r²SCAN+rVV10 run on gallium bismuth arsenide (Ga4BiAs3) (#215) finished: density = 6.02 g/cm³, energy above competing phases = 57 meV/atom, cohesive energy = 3.26 eV/atom, states at Fermi level = 0.00 per eV per atom
r²SCAN run on lanthanum yttrium nitride (LaYN2) (#123) finished: density = 6.33 g/cm³, energy above competing phases = 101 meV/atom, cohesive energy = 6.05 eV/atom, states at Fermi level = 0.02 per eV per atom
r²SCAN run on chalcopyrite ZnSiAs2 (I-42d) finished: density = 4.71 g/cm³, energy above competing phases = -106 meV/atom, cohesive energy = 3.25 eV/atom [experiment: density = 4.7 g/cm³ (chalcopyrite)]
r²SCAN+rVV10 run on niobium rhodium antimonide (NbRhSb) (#62) finished: density = 9.97 g/cm³, energy above competing phases = 191 meV/atom, cohesive energy = 5.53 eV/atom, states at Fermi level = 0.32 per eV per atom